Computed values

[BEEF-vdW] hexagonal scandium monosulfide (ScS) [P6_3/mmc, No. 194], (11-20) slab, 9.0 Å film: density of states within about 0.4 eV of the Fermi level = 0.708 states/eV per atom
[BEEF-vdW] cubic K2HfNbO6 [Fm-3m, No. 225], Ba_K, 1 in 8: density of states within about 0.4 eV of the Fermi level = 0.438 states/eV per atom
[GFN1-xTB (tight binding)] TaW3S7Se [Pm], neutral S vacancy (site 6 of 7), 24-atom cell: density of states within about 0.4 eV of the Fermi level = 0.259 states/eV per atom
[r²SCAN] rhombohedral LaGe3 [R-3m, No. 166], Si_Ge (12-fold site), 2.78% Si (remark: doubtful): density of states within about 0.4 eV of the Fermi level = 0.454 states/eV per atom
[r2SCAN+D3(BJ)-ATM] orthorhombic Y2Rh2Zn [Immm, No. 71], Al_Zn, 16.7% Al: density of states within about 0.4 eV of the Fermi level = 0.487 states/eV per atom
[r²SCAN] trigonal Sn2Pt3S2Se8 [P3m1, No. 156]: density of states within about 0.4 eV of the Fermi level = 0.115 states/eV per atom
[GGA-PBEsol] monoclinic Ru10CuRh5Pt4 [Pm, No. 6], close pair: density of states within about 0.4 eV of the Fermi level = 1.127 states/eV per atom, interaction energy of the pair (negative for attraction) = 0.026 eV
[HSE] hexagonal Zr5Ge3N [P6_3/mcm, No. 193]: density of states within about 0.4 eV of the Fermi level = 0.350 states/eV per atom, shear modulus (Hill average) = 106.7 GPa, Young's modulus (Hill average) = 260.8 GPa, elastic constant C11 = 320.8 GPa, elastic constant C12 = 93.82 GPa, elastic constant C13 = 73.11 GPa
[TM] monoclinic Ni7Al3 [C2/m, No. 12], Al_Ni^0 (site 2 of 4), 30-atom cell: density of states within about 0.4 eV of the Fermi level = 0.653 states/eV per atom
[r2SCAN+D3(BJ)] Hf3ZrSe3Te5 [P3m1], neutral Se vacancy (site 1 of 3), 48-atom cell: density of states within about 0.4 eV of the Fermi level = 0.248 states/eV per atom
[r²SCAN] monoclinic Sr2Ni2SnSi3 [Cm, No. 8]: density of states within about 0.4 eV of the Fermi level = 0.418 states/eV per atom
[GGA-PBEsol] tetragonal Au14AgAl [P4/mmm, No. 123], Al_Au^0 (site 3 of 5), 32-atom cell: density of states within about 0.4 eV of the Fermi level = 0.308 states/eV per atom
[HSE] Nb2GaC [R-3m], In substituting for Ga, 1 in 7: density of states within about 0.4 eV of the Fermi level = 0.375 states/eV per atom
[HSE12] HfNiP [Pnma], V substituting for Hf, 1 in 8: density of states within about 0.4 eV of the Fermi level = 0.292 states/eV per atom
[r2SCAN+rVV10] Pt5SSe5Te4 [P3m1], Br substituting for Se (site 2 of 5), 1 in 15: density of states within about 0.4 eV of the Fermi level = 0.326 states/eV per atom
[r²SCAN] tetragonal Pt5Pd2Zn [I4/mmm, No. 139]: density of states within about 0.4 eV of the Fermi level = 0.911 states/eV per atom